DFT results

Compound  Space group  System  Method  Remark  Result
ScNi2P2  P-3m1  -  DFT (r2SCAN)  -  lattice constant a 3.705 Å; lattice constant c 6.028 Å
W3MoS3Te5  P1  neutral Te-site vacancy (V_{Te}) (site 3 of 5), 24-atom host supercell  DFT (LDA)  -  calculated gap between filled and empty levels 0.000 eV
Ti2NbMo3  Amm2  -  hybrid DFT (HSE06)  -  calculated band gap 0.00 eV
body-centered cubic columbium  -  substitutional Ba (Ba_{Nb}), x_Ba = 3.12%  DFT (PBEsol)  -  density of states within about 0.4 eV of the Fermi level 1.346 states/eV per atom
PdCu2Se4  Imma  neutral Pd-site vacancy (V_{Pd}), vs. pure elements, 28 atoms/cell  DFT (r2SCAN)  -  formation energy 2.38 eV
Ge3Si  P21/m  -  DFT (PBEsol)  -  calculated band gap 0.00 eV
LaGaBi2  P6/mmm  Sb-for-Bi substitution (Sb_{Bi}) (next to 4 Bi and 4 La), 1 out of 24  PET-MAD-S 1.6 (machine-learned potential)  -  substitution energy -0.14 eV
MgCd4S5  R3m  (11-20) surface plane, 6.2-Å-thick slab  EV93  -  ionization potential 5.61 eV
MgSc2TaN4  P2/m  neutral N-site vacancy (V_{N}) (next to 2 Mg, 3 Sc and 1 Ta), vs. pure elements, 32 atoms/cell  r2SCAN+SOC  -  formation energy 4.10 eV
Ba2Pt2Al  R-3m  (11-20) surface plane, 6.5-Å-thick slab  HISS  -  work function 2.30 eV
Ti2AlO5  Cmcm  (001) surface, 4.8 Å film  hybrid DFT (HSE06)  -  work function 3.42 eV
Ga7As5Sb2  P1  -  DFT (r2SCAN)  -  lattice constant a 4.105 Å; lattice constant b 7.104 Å; lattice constant c 12.29 Å
chalcopyrite silver aluminum ditelluride  -  Ti-for-Al substitution (Ti_{Al}), x_Ti = 10%  DFT (r2SCAN)  -  net spin moment of the cell 1 μB; largest spin moment on one atom 0.966 μB
AgCu3Ni2Sn2  R-3m  (11-20) surface, 4.3 Å film  hybrid DFT (HSE06)  -  calculated band gap 0.00 eV
YZrP2  R-3m  (10-10) surface, 11.0 Å film  hybrid DFT (HSE06)  doubtful: it includes the strain energy of another functional's geometry  surface energy 1.99 J/m2
IrSn  P-3m1  Be-for-Ir substitution (Be_{Ir}), 1 out of 18  BEEF-vdW  -  density of states within about 0.4 eV of the Fermi level 0.445 states/eV per atom
GaAl2P3  Cc  -  DFT (PBEsol)  -  transverse speed of sound in a polycrystal 4.036 km/s; elastic Debye temperature 489.5 K
Ni2MnGa  I4/mmm  (100) surface plane, 5.6-Å-thick slab  DFT (r2SCAN)  -  magnetic moment 1.14 μB/atom
Pd6AuZn2  -  slab cut parallel to the (010) plane, ~11 Å slab cut parallel to {001} of the tetragonal parent structure, with Pt occupying the outermost Pd sites  DFT (r2SCAN)  -  calculated band gap 0.00 eV
In2Ga3Sb5  I-4m2  (100) surface plane, 4.4-Å-thick slab  DFT (r2SCAN)  -  ionization potential 4.90 eV
GaB2P2Sb  P3m1  (11-20) surface plane, 3.6-Å-thick slab  DFT (LDA)  -  ionization potential 5.55 eV
IrPt2AgO6  R3  -  DFT (PBEsol)  -  volume 11.7 Å³/atom
Na4BaAs2  R-3m  (11-20) surface plane, 12.5-Å-thick slab  DFT (r2SCAN)  -  ionization potential 3.37 eV
chalcopyrite copper indium ditelluride  -  Pb-for-In substitution (Pb_{In}), 1 out of 8  PET-OMat-S (machine-learned potential)  -  substitution energy 0.73 eV
Ta7Mo  P2/m  Nb-for-Ta substitution (Nb_{Ta}) (site 2 of 4), 1 out of 28  rev-vdW-DF2  -  density of states within about 0.4 eV of the Fermi level 1.232 states/eV per atom
BaPtAuAs2  Cmme  -  DFT (r2SCAN)  -  lattice constant a 6.525 Å; lattice constant b 6.534 Å; lattice constant c 10.30 Å
V4CrIr5  P4/mmm  (110) surface plane, 7.6-Å-thick slab  DFT (PBEsol)  -  work function 4.95 eV
elemental gallium  Cmcm  (110) surface plane, 15.7-Å-thick slab  DFT (PBEsol)  -  density of states within about 0.4 eV of the Fermi level 0.377 states/eV per atom
TiMnPtAl  F-43m  -  hybrid DFT (HSE06)  -  electron effective mass 0.98 m_e
BaMoO3  P63/mmc  neutral interstitial Mo (Mo_{i}), 40-atom host supercell  DFT (r2SCAN)  -  density of states within about 0.4 eV of the Fermi level 0.362 states/eV per atom
β-Ti3Au  -  Hf-for-Au substitution (Hf_{Au}), 1 out of 8  PET-OMat-S (machine-learned potential)  -  substitution energy 2.21 eV
BaIr2In9  P6/mmm  Fe-for-Ir substitution (Fe_{Ir}), 1 out of 4  DFT (PBEsol)  -  substitution energy 0.87 eV